DFT-PBEsol predicts that rock salt InSb (-0.5% uniaxial strain along [111]) has an a of 6.038 Å, a D_calc of 7.137 g/cm^3, an average nearest-neighbor distance of 3.019 Å, a shortest center-to-vertex distance in the In coordination polyhedron of 3.019 Å, a longest center-to-vertex distance in the In coordination polyhedron of 3.019 Å and a mean lateral strain ε_lat of 0.240 %. As measured, unstrained InSb (cubic, F-43m) has a density of 5.775 g/cm³ (300 K). DFT-PBEsol predicts that rhombohedral HfCrNO in R3m, No. 160 has a mean density of states in a window of roughly ±0.2 eV centred on EF of 0.417 states/eV per atom, a ⟨vF⟩ of 2.547 10⁵ m/s, a spin polarization ratio near the Fermi energy of -95.67 % and a maximum local spin moment of 1.133 μ_B. rSCAN predicts that hexagonal WMoO₂S₂ in P-6m2, No. 187 (at 6 GPa) has a mean density of states in a window of roughly ±0.2 eV centred on EF of 0.112 states/eV per atom. DFT-PBE gives tetragonal Sr₂GaTaO₆ in I4/m, No. 87 (-3% uniaxial strain along [001], other dimensions held) an energy relative to the unstrained structure of 10.38 meV/atom and an axial stress under uniaxial loading (tensile positive) of -9.336 GPa. PET-OMat-S (machine-learned potential) gives InGaAsP in Pmn21 a formation energy from the elements of -0.29 eV atom⁻¹. DFT (r2SCAN) predicts that monoclinic Hf₂Ti₆CN₃ in C2/m, No. 12 (-4.5% uniaxial strain along [100]) has a mean density of states in a window of roughly ±0.4 eV centred on EF of 0.498 states/eV per atom, an energy relative to the unstrained structure of 18.87 meV/atom and an axial stress under uniaxial loading (tensile positive) of -10.32 GPa. DFT-PBE predicts that orthorhombic Pb₂ZrTiO₆ in Pmm2, No. 25 has a mean atomic volume of 14.4 Å³/atom. DFT-PBEsol gives tetragonal Ga₂NP in P-4m2, No. 115 a polycrystalline shear modulus in the Voigt-Reuss-Hill approximation of 66.61 GPa, an E_VRH of 168.3 GPa, a C11 of 220.4 GPa, a C12 of 49.41 GPa, a C13 of 87.76 GPa and a C33 of 174.2 GPa. rev-vdW-DF2 gives orthorhombic AuGaH₄ in Cmmm, No. 65 a formation energy from the elements of 0.29 eV atom⁻¹. DFT-PBEsol predicts that monoclinic IrNi₃GeSi₃ in Pm, No. 6 has a mean atomic volume of 12.8 Å³/atom. DFT (LDA) gives tetragonal In₂GaAlP₄ in P-4m2, No. 115 (+1% biaxial strain in the (001) plane) an electron effective mass of 0.11 mₑ. SevenNet-0 (machine-learned potential) gives tetragonal La₂S₂Te in I4/mmm, No. 139 (at 2 GPa) a mean atomic volume of 29.2 Å³/atom. SevenNet-0 (machine-learned potential) gives monoclinic La₂Y₃LuO₉ in Cm, No. 8 (remark: without LO-TO splitting) a highest-frequency Γ mode without LO–TO splitting of 572 1/cm. WC+U predicts that rutile-type VF₂ (+1% biaxial strain in the (001) plane, other dimensions held) has a maximum local spin moment of 2.476 μ_B. DFT-PBEsol gives a two-dimensional (2D) nanosheet of TlGaSeTe (remark: doubtful) a work function of 4.52 eV. GW (G0W0@PBE) gives rutile SnO₂ (at 12 GPa) a calculated minimum direct energy gap of 3.193 eV. Experimentally, SnO2 (P42/mnm) at ambient pressure has a band gap of 3.6 eV (bulk). DFT-PBEsol gives monoclinic CO₂ in C2, No. 5 (-3% biaxial strain in the (001) plane) (remark: doubtful) a directional harmonic mean hole mass ⟨1/mh*⟩⁻¹ of 3.485 mₑ. DFT-PBEsol predicts that Al7P3As2Sb2 in R3m (-1.5% biaxial strain in the (0001) plane) has a mean atomic volume of 23.0 Å³/atom. PBE+D4 gives monoclinic InB₂N₂Sb in Cm, No. 8 a mean atomic volume of 15.5 Å³/atom. DFT (LDA) predicts that cubic perovskite PbZrO₃ has a calculated band gap of 2.37 eV. DFT-PBEsol predicts that cubic CuCr₂Se₄ in Fd-3m, No. 227 has an a of 10.22 Å, a D_calc of 6.010 g/cm^3, an average nearest-neighbor distance of 2.383 Å, a shortest center-to-vertex distance in the Cu coordination polyhedron of 2.343 Å and a longest center-to-vertex distance in the Cu coordination polyhedron of 2.343 Å. When CuCr2Se4 (Fd-3m) is measured, a = 10.36 Å (spinel) and the density is 5.818 g/cm³ (spinel, ceramic, X-ray density). DFT-PBE gives Na6ZnCd2 in C2/m a B0 of 17 GPa. MACE-MPA-0 (machine-learned potential) predicts that orthorhombic BaSrPb₂O₆ in Pmma, No. 51 (Pmma order with 67% unlike pairs) has a highest phonon frequency at q = 0 for the cell used in the calculation of 608.1 1/cm and a configurational energy (Imm2 ordering taken as zero) of 2.444 meV/atom. DFT (r2SCAN) gives rhombohedral Al₂NP in R3m, No. 160 (-0.8% uniaxial strain along [1-100]) a mean atomic volume of 15.0 Å³/atom. r²SCAN+D4 predicts that cubic EuTe in Fm-3m, No. 225 has a ⟨vF⟩ of 1.708 10⁵ m/s and a maximum local spin moment of 6.545 μ_B. Experimentally, it has an ordered moment of 6.94 μB (NaCl type, for Eu, extrapolated to 0 K). DFT-PBEsol gives GdRu2 in Fd-3m (on the lattice of GdFe2) a magnetic moment of 0.00 μB/atom. In experiments on unstrained GdRu2 (MgZn2 type, P63/mmc), the saturation moment per atom is 2.1 μB (0 K). DFT (LDA) predicts that hexagonal SnC in P6₃mc, No. 186 (+3% biaxial strain in the (0001) plane) has an electron effective mass of 0.07 mₑ. DFT-PBE predicts that BaBC7 in Amm2 has a formation energy from the elements of -0.22 eV atom⁻¹. DFT (r2SCAN) predicts that Sr2SnTiO6 in Pmm2 (remark: doubtful: it includes the strain energy of another functional's geometry) has a formation energy from the elements of -2.99 eV atom⁻¹. DFT-PBEsol predicts that rhombohedral MgSnSb₂ in R3m, No. 160 has a mean atomic volume of 34.1 Å³/atom. EAM (force field) predicts that monoclinic Fe₃Co₃PtNi₅ in Pm, No. 6 has a mean atomic volume of 11.3 Å³/atom. PBE+D3(BJ) predicts that In4TeSeS2 in P3m1 (remark: doubtful: the gap is so narrow that the bands may be inverted) has a directional harmonic mean hole mass ⟨1/mh*⟩⁻¹ of 0.327 mₑ.